| Compound | Space group | System | Functional | Remark | Result | experimental value |
|---|---|---|---|---|---|---|
| Bi2Te3 | P-3m1 | -1% biaxial strain in the (0001) plane | DFT (LDA) | - | directionally averaged hole effective mass (harmonic mean) 0.413 m_0 | unstrained Bi2Te3 (R-3m): hole mass = 0.21 m_e (300 K) |
| Hf3Ta2NbN6 | P3m1 | - | SevenNet-l3i5 (machine-learned potential) | - | cell volume per atom 11.3 Å³ per atom | - |
| Mg5BeNiO8 | Immm | - | GW (G₀W₀@HSE06) | - | calculated band gap 4.74 eV | - |
| TaMnNiRh | I-4m2 | +1.5% uniaxial strain along [001], other dimensions held | hybrid DFT (HSE06) | doubtful: it relaxed to a cell whose proportions differ from the given one's by over 8% | total magnetic moment per atom 0.00 Bohr magnetons per atom | - |
| In3Al2N3As2 | Cm | - | PET-OMat-S (machine-learned potential) | - | E_form -0.26 eV atom⁻¹ | - |
| In2NBi | P4/nmm | - | DFT (r2SCAN) | - | E_form 0.23 eV atom⁻¹ | - |
| TaVMoGa4 | I-4m2 | - | DFT (r2SCAN) | - | ρ_calc 9.557 g/cm3; ⟨dNN⟩ 2.570 Å; unit-cell edge length a 6.385 Å; unit-cell parameter c 5.172 Å; average Ta-site bond length (4 nearest neighbors) 2.732 Å | - |
| fergusonite GdNbO4 | - | +2% uniaxial strain along [010], other dimensions held | DFT (r2SCAN) | - | directionally averaged hole effective mass (harmonic mean) 1.657 m_0; highest spin magnetic moment among all atomic sites 6.936 Bohr magnetons; E(ε) − E(0) 3.278 meV atom⁻¹; uniaxial stress (tension positive) 4.032 GPa | - |
| V4ZnC2As | P-6m2 | -0.75% uniaxial strain along [11-20] | DFT (r2SCAN) | - | unit-cell edge length a 3.008 Å; unit-cell parameter c 12.09 Å; ρ_calc 6.479 g/cm3; ⟨dNN⟩ 2.171 Å; shortest Zn–X distance (X in the first shell) 2.735 Å; distance from zinc to the furthest atom in its first coordination sphere 3.008 Å | - |
| Y2ZnN | Cmcm | - | DFT (PBEsol) | - | cell volume per atom 18.2 Å³ per atom | - |
| SnZnGe2O6 | R3 | R3 order with 29% unlike pairs | DFT (r2SCAN) | - | cell volume per atom 11.0 Å³ per atom | - |
| HgGeH6 | Fm-3m | - | SevenNet-l3i5 (machine-learned potential) | - | G_VRH 19.06 GPa; Hill-averaged Young's modulus 50.78 GPa; Poisson's ratio (Voigt–Reuss–Hill average) 0.332; polycrystalline P-wave velocity 3.889 km s⁻¹; vt (polycrystal) 1.952 km s⁻¹; ΘD (elastic) 288.0 K | - |
| MgZn3S3Se | Cm | - | DFT (r2SCAN) | - | bulk modulus K 70 GPa | - |
| Sc4PtAg3 | P4/mmm | - | hybrid DFT (HSE06) | - | density of states within about 0.2 eV of the Fermi energy 0.545 states/eV per atom | - |
| AmOCl | P4/nmm | +0.75% uniaxial strain along [110] | hybrid DFT (HSE06) | - | highest spin magnetic moment among all atomic sites 5.429 Bohr magnetons | - |
| Zr2Ti2CrN5 | Cm | spins up-up-down | WC | - | total magnetic moment per atom 0.07 Bohr magnetons per atom | - |
| IrPtNiSi3 | Pmm2 | on the lattice of CoPtNiSi3 | DFT (PBEsol) | - | density of states within about 0.2 eV of the Fermi energy 0.462 states/eV per atom | - |
| MoCo3SiGe3 | P1 | at 7.5 GPa | DFT (PBEsol) | - | cell volume per atom 12.3 Å³ per atom | - |
| Ti3MoCu2 | P-3m1 | on the lattice of Ti3MoAl2 | DFT (r2SCAN) | - | density of states within about 0.2 eV of the Fermi energy 1.184 states/eV per atom | - |
| Sr2LiZn2Sb3 | P6_3/mmc | at 0.5 GPa | DFT (r2SCAN) | - | cell volume per atom 27.3 Å³ per atom | - |
| C8H18N2Se4 | C2/m | on the lattice of C8H18N2S4 | r²SCAN+rVV10 | - | conduction-band effective mass 1.39 m_0 | - |
| IrRh5Al8 | P2/m | -0.75% biaxial strain in the (001) plane | PET-OMat-S (machine-learned potential) | - | cell volume per atom 14.9 Å³ per atom | - |
| Hf3TiFe8 | R3m | - | DFT (PBEsol) | doubtful | density of states within about 0.4 eV of the Fermi energy 0.962 states/eV per atom; spin polarization around the Fermi energy -11.71 %; G_VRH 85.77 GPa; Hill-averaged Young's modulus 222.8 GPa; single-crystal elastic constant C11 308.3 GPa; single-crystal elastic constant C12 129.0 GPa | - |
| Cd3Zn8 | C2/m | - | PET-OMat-S (machine-learned potential) | - | G_VRH 12.32 GPa; Hill-averaged Young's modulus 34.25 GPa; Poisson's ratio (Voigt–Reuss–Hill average) 0.391; polycrystalline P-wave velocity 3.055 km s⁻¹; vt (polycrystal) 1.295 km s⁻¹; ΘD (elastic) 167.3 K | - |